- SrMnCr2O8 (P-3), W substituting for Cr, 1 in 6: PBEsol (remark: not the ground state) substitution energy E_sub -1.13 eV
- tetragonal Zr3GeO8 (I-42m, #121), La replacing Zr (4-fold site), site fraction 1/6: LDA (remark: doubtful: it includes the strain energy of another functional's geometry) substitution energy E_sub 3.23 eV
- triclinic Ti2TaAl9 (P-1, #2), Cd replacing Al (site 3 of 4), site fraction 1/18: r²SCAN-L (remark: doubtful: it includes the strain energy of another functional's geometry) substitution energy E_sub 1.52 eV
- monoclinic W5Mo7 (P2/m, #10), vanadium replacing Mo (site 4 of 4), site fraction 1/14: r2SCAN substitution energy E_sub -0.49 eV
- cubic Y2CoZn (Fm-3m, #225), Ni replacing Co, site fraction 1/8: r2SCAN substitution energy E_sub -0.78 eV
- Ba2BiTaO6 (R-3), Ir substituting for Ta, 1 in 4: r²SCAN+rVV10 substitution energy E_sub 8.70 eV
- tetragonal MgY3Ag4 (P4/mmm, #123), Cu replacing Ag, site fraction 1/16: LDA (remark: doubtful: it includes the strain energy of another functional's geometry) substitution energy E_sub 0.38 eV
- monoclinic In3PAs2 (P21, #4), Mg replacing In (site 2 of 3), site fraction 1/12: LDA (remark: doubtful: it includes the strain energy of another functional's geometry) substitution energy E_sub 0.03 eV
- monoclinic Ta2NbW3 (C2/m, #12), Mo replacing Ta (site 2 of 3), site fraction 1/12: rMS-RPBEl (remark: doubtful: it includes the strain energy of another functional's geometry) substitution energy E_sub -0.08 eV
- CaCuO2 (P4/mmm), Sn substituting for Cu, 1 in 8: r2SCAN (remark: doubtful) substitution energy E_sub -0.19 eV
- tetragonal NbRhCo2 (P4/mmm, #123), Fe replacing Rh, site fraction 1/8: PBEsol substitution energy E_sub 0.68 eV
- tetragonal Mo3B2 (P4/mbm, #127), La replacing Mo (12-fold site), site fraction 1/18: PBEsol substitution energy E_sub 5.01 eV
- Ag2AsS3 (Cm), Se substituting for S (next to 2 Ag and 2 As), 1 in 15: r2SCAN (remark: doubtful: the cells may differ in a second way, such as a distortion that only some of them made, so their differences needn't come from the stated change) substitution energy E_sub -0.06 eV
- trigonal Ni2AuSe3 (P-3m1, #164), In replacing Au, site fraction 1/6: r2SCAN substitution energy E_sub -1.30 eV
- monoclinic Ag2CdSiSe3Te (Cm, #8), Cu replacing Cd, site fraction 1/4: PBEsol substitution energy E_sub 1.01 eV
- NiAs-type TiSe (P63/mmc, #194), Ag replacing Ti, site fraction 1/18: PBEsol substitution energy E_sub 2.87 eV
- ScVFe4 (F-43m), Lu substituting for Sc, 1 in 4: r2SCAN (remark: doubtful) substitution energy E_sub 0.34 eV
- tetragonal Ca2RhAgN (P4/mmm, #123), Cd replacing Ca, site fraction 1/12: r2SCAN substitution energy E_sub 2.04 eV
- Au5CuBi (P4/mmm), Zn substituting for Cu, 1 in 4: r2SCAN substitution energy E_sub -0.43 eV
- monoclinic Hf3Ta4NbC8 (P2/m, #10), Zr replacing Ta (site 1 of 3), site fraction 1/8: r²SCAN+SOC (remark: doubtful: it includes the strain energy of another functional's geometry) substitution energy E_sub -0.50 eV
- HfZrPtSe6 (P3m1), Sb substituting for Se (site 6 of 6), 1 in 24: r²SCAN+rVV10 substitution energy E_sub 0.81 eV
- hexagonal TiNbCo6 (P-6m2, #187), Sn replacing Nb, site fraction 1/6: r2SCAN substitution energy E_sub 1.87 eV
- ScInTe2 (R3m), Sb substituting for Te (site 1 of 2), 1 in 14: PET-OMat-S (machine-learned potential) substitution energy E_sub 1.27 eV
- δ-WN (P-6m2), Cr substituting for W, 1 in 18: r2SCAN substitution energy E_sub -1.85 eV
- trigonal Sc3RuCoGa4 (P3, #143), Al replacing Ga (4-fold site), site fraction 1/12: PET-OMAD-S (machine-learned potential) substitution energy E_sub 0.05 eV
- trigonal BiB2O4F (P32, #145), Zn replacing B (next to 1 F and 3 O), site fraction 1/6: r2SCAN substitution energy E_sub 5.08 eV
- hexagonal EuAu5 (P6/mmm, #191), Sr replacing Eu, site fraction 1/6: PET-OMat-S (machine-learned potential) substitution energy E_sub -0.04 eV
- hexagonal VWRh6 (P-6m2, #187), Nb replacing vanadium, site fraction 1/6: GAM (remark: doubtful: it includes the strain energy of another functional's geometry) substitution energy E_sub -0.57 eV
- α-MgAgSb, Bi replacing Sb, site fraction 1/8: r2SCAN substitution energy E_sub 0.40 eV
- TiTa5C3 (R3), Mo substituting for Ta (site 2 of 3), 1 in 20: WC (remark: doubtful: it includes the strain energy of another functional's geometry) substitution energy E_sub 0.56 eV
- famatinite Cu3SbS4 (I-42m), P substituting for Sb, 1 in 4: HSE06 (remark: doubtful: it includes the strain energy of another functional's geometry) substitution energy E_sub -0.45 eV
- LaCuO3 (R-3c), Pb substituting for Cu, 1 in 8: PBEsol (remark: doubtful) substitution energy E_sub 0.39 eV